DFT results

Crystal  Symmetry  System  Functional  Result
Y2ZnSi  C2/m  -  DFT-r2SCAN  elastic Debye temperature 313.9 K
Al2Ga3P3Sb2  Imm2  -  DFT-r2SCAN  formation energy -0.4 eV per atom
Pb5S2Se3  C2/m  -  DFT-HSE06  theoretical widest gap near the Fermi level 0.659 eV; theoretical gap between filled and empty levels 0.659 eV
GeSiN2O (010) surface  Cc  5.6 Å thick  DFT-HSE06  theoretical smallest direct gap 3.584 eV